r²SCAN+rVV10 predicts that rhombohedral Tl2BiInCl6 (R3) has an electrons per atom (filled shells, Tl 6s) of 1.9, a band centre from the valence band top (filled shells, Tl 6s) of -4.18 eV, an electrons per atom (filled shells, Tl 6p) of 0.7, an electrons per atom (filled shells, Bi 6s) of 2.0, a band centre from the valence band top (filled shells, Bi 6s) of -10.13 eV and an electrons per atom (filled shells, Bi 6p) of 1.8.